Calculated properties

| Formula | Symmetry | Case | Theory | Remark | Result |
|---|---|---|---|---|---|
| ZrS2 | - | neutral Zr vacancy in a sheet, 36-atom cell | HSE06 | - | net spin magnetization integrated over the cell 3.998 μB; highest spin magnetic moment among all atomic sites 0.350 μB |
| PtCdF6 | R-3 | In_Cd, sublattice concentration 1/4 | PBE | doubtful | net spin magnetization integrated over the cell 0.428 μB; highest spin magnetic moment among all atomic sites 0.068 μB |
| BN | P-6m2 | neutral B vacancy (site 2 of 2), 36-atom cell | rev-vdW-DF2 | doubtful: the moment doesn't fit the electron count, so bands are partly filled on this k-mesh | net spin magnetization integrated over the cell 1.762 μB; highest spin magnetic moment among all atomic sites 0.345 μB |
| CoPdSi | P-62m | As substituting for Si (next to 6 Co and 3 Pd), 1 in 9 | PBEsol | doubtful | net spin magnetization integrated over the cell 3.728 μB |
| BaSrTi2O6 | R3m | N substituting for O (5-fold site), 8.33% N | PBEsol | - | net spin magnetization integrated over the cell 0.999 μB |
| spinel sodium tungstate | - | Na_W^0, calculated in a cell of 56 atoms | PBEsol | - | net spin magnetization integrated over the cell 5 μB; highest spin magnetic moment among all atomic sites 1.022 μB |
| Si9Ge3N16 | P1 | neutral N vacancy (site 8 of 16), 28-atom cell | LDA | - | net spin magnetization integrated over the cell 0.999 μB; highest spin magnetic moment among all atomic sites 0.147 μB |
| B1 lithium chloride | - | S_Cl, sublattice concentration 1/27 | PBE+D3 | - | net spin magnetization integrated over the cell 1 μB; highest spin magnetic moment among all atomic sites 0.695 μB |
| SiGe2N4 | P21/m | Sb_Si, sublattice concentration 1/4 | PBE | doubtful | net spin magnetization integrated over the cell 0.499 μB; highest spin magnetic moment among all atomic sites 0.102 μB |
| manganese aluminate spinel | Fd-3m | Va_O^0, calculated in a cell of 56 atoms | PBE | - | net spin magnetization integrated over the cell 0.000 μB; highest spin magnetic moment among all atomic sites 3.901 μB |
| MoWSeTe3 | P3m1 | Va_W^0, calculated in a cell of 24 atoms | LDA | - | net spin magnetization integrated over the cell 0.000 μB; highest spin magnetic moment among all atomic sites 0.000 μB |
| Zr2S3Se | P3m1 | neutral Se vacancy, 24-atom cell | PBE+D3(BJ) | doubtful: the moment doesn't fit the electron count, so bands are partly filled on this k-mesh | net spin magnetization integrated over the cell 1.751 μB; highest spin magnetic moment among all atomic sites 0.219 μB |